formula	symmetry	case	theory	remark	result
alpha-quartz SiO2	P3_221	S(O)–Mg(Si) complex, charge 0, atom: S with 1 O at 1.74 Å and 1 Si at 2.16 Å, part of the defect	DFT-r2SCAN	-	Bader charge of S (ground state) -0.13 e
2H-WS2	-	point defect Mo(W), 2H polytype, at the measured lattice, charge 0, atom: S with 1 Mo at 2.40 Å and 2 W at 2.40 Å, 2.4 Å from the defect	DFT-r2SCAN	-	Bader charge of S (ground state) -0.66 e; change in the Bader charge of S (from the perfect crystal) 0.02 e
w-AlN	-	Vac(N)–S(N) complex, charge 0, atom: S with 4 Al at 2.21 to 2.31 Å, part of the defect	DFT-r2SCAN	-	Bader charge of S (ground state) -1.70 e
adsorbate-free Ru (0001) facet	-	S atom (bonded to H and C, and to 2 Ru of the surface) of intact adsorbed EtSH, 0.99 nm⁻² coverage	r2SCAN on r2SCAN+rVV10 geometries	at best metastable, as a reacted form is lower	Bader charge of S (ground state) -0.03 e; Bader charge of S (with the core hole, counting its charge) -0.24 e; adsorbate's gain of Bader electrons with the core hole (which overstates the charge transfer) 0.80
SiC	P6_3mc	substitutional S on the C site at the (4,1) stacking fault on the (0001) plane, 4H polytype, Zhdanov symbol read towards the Si-terminated face, charge state q = 0	r2SCAN (VASP)	the charge may not stay on the guest	Bader charge of S (on the site nearest the fault plane) -1.6 e; shortest S-Si distance (on the site nearest the fault plane) 2.198 Å; displacement of S off its site (on the site nearest the fault plane) 0.02 Å; Bader charge of S (far from the fault) -1.6 e; shortest S-Si distance (far from the fault) 2.161 Å; displacement of S off its site (far from the fault) 0.07 Å
adsorbate-free Co (0001) facet	-	S atom (in C4H9S; bonded to C, and to 3 Co of the surface) of reacted BuSH (split into C4H9S (on Co) and H (on Co)), 1.19 nm⁻² coverage	r2SCAN on r2SCAN+rVV10 geometries	other products may be lower	Bader charge of S (ground state) -0.47 e; Bader charge of S (with the core hole, counting its charge) -0.40 e; adsorbate's gain of Bader electrons with the core hole (which overstates the charge transfer) 0.78
adsorbate-free W (110) facet	-	S atom (in CH3O2S; bonded to 2 O and C, and to W of the surface) of reacted MeSO3H (split into CH3O2S (on W) and OH (on W)), 0.88 nm⁻² coverage	r2SCAN on r2SCAN+rVV10 geometries	other products may be lower	Bader charge of S (ground state) 1.66 e; Bader charge of S (with the core hole, counting its charge) 0.98 e; adsorbate's gain of Bader electrons with the core hole (which overstates the charge transfer) 0.79
adsorbate-free Cu (111) facet	-	S atom (in F3S, which has no bond to the surface; bonded to 3 F) of reacted SF6 (split into F3S (with no bond to the surface) and 3 × F (on Cu)), 1.14 nm⁻² coverage	r2SCAN on r2SCAN+rVV10 geometries	other products may be lower	Bader charge of S (ground state) 2.64 e